Calculated properties

Q: What does HSE06 ΔSCF on r²SCAN+rVV10 geometries give for an O atom (in CH2O2; bonded to H and C) of reacted HCOOH (inserted into a surface Si-Si bond) on F–Si(100)(2×1) with one Si–F bond per dimer atom (coverage 0.85 per nm²) (remark: not checked against measurements; other products may be lower)?
A: The core-level O 1s binding-energy shift (relative to O bonded to H and C in gaseous HCOOH) is -1.39 eV.

Task: estimate the r²SCAN ΔSCF result for an O atom (neighbours In at 2.06 Å (which has 5 O), In at 2.08 Å (5 O), In at 2.08 Å (5 O); 2.52 Å from the defect) at an O vacancy (charge +2; the missing O was bonded to 4 In; nearest metals In at 2.4 Å, In at 2.4 Å, In at 2.4 Å, In at 2.5 Å and In at 3.1 Å) in amorphous form of In₂O₃ (remark: not checked against measurements; a learned potential made the glass; without the cell's charged background, about 0.2 eV higher per unit of positive charge).
Answer: core-level O 1s binding-energy shift (relative to its element's mean in the defect-free film) 0.22 eV

Q: What does r²SCAN ΔSCF give for an O atom (bonded to 1 H at 0.98 Å, 1 Ti at 2.18 Å and 2 Zr at 2.32 to 2.50 Å; bonded to the added H; 2.0 Å into the amorphous ZrO2 from the electrode's outer plane) at interstitial H (2.0 Å into the amorphous ZrO2 from the electrode's outer plane) in a stack of TiN(001)/amorphous ZrO₂/TiN(001) with an excess of 5.2 O atoms nm⁻² (remark: atoms' shifts narrowly missed their lab check; one small model of the interface; the shift's zero is unsure by a few tenths of an eV)?
A: The core-level O 1s binding-energy shift (relative to the mean line 3 to 5.5 Å from the metal in the amorphous ZrO2 without the defect) is 1.78 eV.

Q: What does PBEsol ΔSCF on r²SCAN geometries give for an O atom (bonded to 3 Al at 1.76 to 2.01 Å; 3.5 Å from the defect's centre; 3.5 Å into the amorphous Al2O3 from the electrode's outer plane) at La on Al's site (2.4 Å into the amorphous Al2O3 from the electrode's outer plane) in a stack of amorphous Al2O3 between Mo(110) electrodes with 6.2 more O per nm² (remark: atoms' shifts narrowly missed their lab check; one small model of the interface; the stack has a lower, rebuilt form)?
A: The core-level O 1s binding-energy shift (relative to the same atom without the defect) is -0.37 eV, the initial-state part of the O 1s shift (relative to the same atom without the defect) is -0.43 eV and the final-state (screening) part of the O 1s shift (relative to the same atom without the defect) is 0.06 eV.

Task: estimate the LAK ΔSCF on r²SCAN geometries result for an O atom (neighbours Ga at 1.80 Å (which has 4 O), Ga at 1.82 Å (3 O); 2.64 Å from the defect) at an O vacancy (charge 0; the missing O was bonded to 1 In and 2 Ga; nearest metals Ga at 1.3 Å, Ga at 1.8 Å, In at 2.4 Å, Ga at 3.3 Å and Ga at 3.6 Å) in amorphous In-Ga oxide (In:Ga = 1:5) (remark: not checked against measurements; a learned potential made the glass).
Answer: core-level O 1s binding-energy shift (relative to its element's mean in the defect-free film) -1.22 eV

Task: estimate the PBEsol ΔSCF on r²SCAN+rVV10 geometries result for an O atom (in CH3O; bonded to C, and to 2 Y of the surface) of reacted MeOH (split into CH3O (on Y) and H (on O)) on bare (111) slab of bixbyite-phase Y₂O₃ (coverage 0.52 per nm²) (remark: not checked against measurements; other products may be lower).
Answer: core-level O 1s binding-energy shift (relative to O bonded to H and C in gaseous MeOH) -3.45 eV

Task: estimate the r²SCAN ΔSCF on r²SCAN+rVV10 geometries result for an O atom (in C3H8AlO2; bonded to C and Al; accepting an H bond from O) of the adsorbed product of the step O-AlMe(OiPr)* + H2O → O-Al(OH)(OiPr)* + CH4 (earlier: AlMe2(OiPr) monomer binds at O-H and loses Me as CH4) on amorphous Ta₂O₅ with a surface OH density of 4.7 nm⁻² (coverage 0.79 per nm²) (remark: not checked against measurements; one small patch, and a learned potential made the glass; the surface is metastable, as it has a lower form; the product may have lower forms).
Answer: core-level O 1s binding-energy shift (relative to O bonded to C and Al in gaseous AlMe2(OiPr)) -1.08 eV, initial-state part of the O 1s shift (relative to O bonded to C and Al in gaseous AlMe2(OiPr)) -0.16 eV and final-state (screening) part of the O 1s shift (relative to O bonded to C and Al in gaseous AlMe2(OiPr)) -0.92 eV

Q: What does r²SCAN ΔSCF give for an O atom (neighbours Ga at 1.81 Å (which has 4 O), Ga at 1.90 Å (5 O), In at 2.08 Å (5 O)) in non-crystalline In-Ga oxide of metal composition In:Ga = 1:2 (defect-free, quenched sample 8) (remark: not checked against measurements; a learned potential made the glass)?
A: The core-level O 1s binding-energy shift (relative to its element's mean in the defect-free film) is -0.19 eV.

Q: What does PBEsol ΔSCF on r²SCAN geometries give for the C-Nb pair (C_O–Nb_Zr) in baddeleyite (ZrO₂) (charge -1, on the O site with 4 Zr at 2.15 to 2.27 Å, atom: O with 2 Zr at 2.02 to 2.04 Å and 1 Nb at 2.28 Å, 2.3 Å from the defect) (remark: such values missed their lab check)?
A: The core-level O 1s binding-energy shift (relative to the same site in the perfect crystal) is -0.34 eV and the core-level O 1s binding-energy shift (relative to the mean over O's sites in the perfect crystal) is -0.56 eV.

Task: estimate the PBEsol ΔSCF on HSE06 geometries result for an O atom (bonded to 1 Ga at 1.86 Å, 2 Zn at 1.99 to 2.11 Å and 1 Hf at 2.31 Å; 2.9 Å from the defect's centre; 0.8 Å into the amorphous InGaZn4O7 from the interface) at an O vacancy with 2 N in place of 2 O beside it (charge +2; 0.8 Å into the amorphous InGaZn4O7 from the interface) in a stack of amorphous HfO2 on amorphous InGaZn4O7 (remark: atoms' shifts narrowly missed their lab check; one small model of the interface; includes a wider rearrangement of the stack; atoms move off their sites).
Answer: core-level O 1s binding-energy shift (relative to the same atom without the defect) -0.16 eV, initial-state part of the O 1s shift (relative to the same atom without the defect) -0.05 eV and final-state (screening) part of the O 1s shift (relative to the same atom without the defect) -0.11 eV

Q: What does r²SCAN ΔSCF give for an O atom (neighbours Ga at 1.85 Å (which has 4 O), Zn at 1.93 Å (4 O), Zn at 1.96 Å (4 O); 3.1 Å from the defect) at an O vacancy (charge 0; the missing O was bonded to 4 Zn; nearest metals Zn at 1.6 Å, Zn at 1.7 Å, Zn at 1.9 Å, Zn at 2.4 Å and Zn at 3.1 Å) in non-crystalline Ga-Zn oxide of metal composition Ga:Zn = 1:5 (remark: not checked against measurements; a learned potential made the glass)?
A: The core-level O 1s binding-energy shift (relative to its element's mean in the defect-free film) is -0.14 eV.

Task: estimate the HSE06 ΔSCF on r²SCAN+rVV10 geometries result for an O atom (bonded to C and Hf, and to Al of the surface) of intact adsorbed Hf(OtBu)4 on amorphous Al₂O₃ with a surface OH density of 7.2 nm⁻² (coverage 0.45 per nm²) (remark: not checked against measurements; one small patch, and a learned potential made the glass; the surface is metastable, as it has a lower form; partly dissociated, with a bond stretched by over 18%; a bond of the surface opens).
Answer: core-level O 1s binding-energy shift (relative to O bonded to C and Hf in gaseous Hf(OtBu)4) 0.12 eV

Task: estimate the HSE06 ΔSCF result for an O atom (bonded to 1 Si at 1.53 Å; 0.0 Å from the defect's centre; 5.5 Å into the amorphous SiO2 from the interface) at an O dangling bond (backed by one Si) (charge -1; 5.5 Å into the amorphous SiO2 from the interface) in a stack of SiO₂/strained-Si₀.₅Ge₀.₅(001) (in-plane lattice constant of Si) (remark: atoms' shifts narrowly missed their lab check; one small model of the interface; the alloy is an ordered stand-in).
Answer: core-level O 1s binding-energy shift (relative to the same atom without the defect) -5.25 eV

Q: What does r²SCAN ΔSCF give for Li on Mg's site in MgO in Fm-3m (charge -1, atom: O with 5 Mg at 2.04 to 2.07 Å and 1 Li at 2.16 Å, 2.2 Å from the defect) (remark: such values missed their lab check)?
A: The core-level O 1s binding-energy shift (relative to the perfect crystal) is -0.76 eV, the initial-state part of the O 1s shift (relative to the perfect crystal) is -0.78 eV and the final-state (screening) part of the O 1s shift (relative to the perfect crystal) is 0.02 eV.

Q: What does r²SCAN ΔSCF on HSE06 geometries give for an O atom (bonded to 2 Si at 1.61 to 1.65 Å with an angle of 148°; 2.2 Å from the defect's centre; 1.1 Å into the amorphous SiO2 from the Si0.5Ge0.5/SiO2 interface at the channel's upper face) at an O vacancy (charge 0; 0.1 Å into the amorphous SiO2 from the Si0.5Ge0.5/SiO2 interface at the channel's upper face) in a stack of HfO₂/SiO₂ on Si₀.₅Ge₀.₅(001) pseudomorphically strained to Si (remark: atoms' shifts narrowly missed their lab check; one small model of the interface; the alloy is an ordered stand-in)?
A: The core-level O 1s binding-energy shift (relative to the same atom without the defect) is -0.10 eV.

Q: What does HSE06 ΔSCF on r²SCAN geometries give for the O atom (of those within 4 Å) whose 1s level changes most at an O vacancy holding one H (charge -1; with two electrons trapped on metals) in non-crystalline In-Ga oxide of metal composition In:Ga = 1:1 (remark: not checked against measurements; a learned potential made the glass; without the cell's charged background, about 0.2 eV higher per unit of positive charge; some sites may ionize in a larger cell; some sites aren't minima in HSE06; some sites include a lasting rearrangement of the glass; most sites are probably less stable than at charge +1)?
A: The core-level O 1s binding-energy shift (relative to its element's mean in the defect-free film, mean over 33 sites) is -0.38 eV, the core-level O 1s binding-energy shift (relative to its element's mean in the defect-free film, lowest of 33 sites) is -1.39 eV, the core-level O 1s binding-energy shift (relative to its element's mean in the defect-free film, highest of 33 sites) is 1.27 eV, the core-level O 1s binding-energy shift (relative to its element's mean in the defect-free film, mean over the 10 sites where it's bonded to 2 In and 1 Ga) is -0.52 eV, the core-level O 1s binding-energy shift (relative to its element's mean in the defect-free film, mean over the 4 sites where it's bonded to 3 In) is -0.94 eV and the core-level O 1s binding-energy shift (relative to its element's mean in the defect-free film, mean over the 6 sites where it's bonded to 3 In and 1 Ga) is -0.36 eV.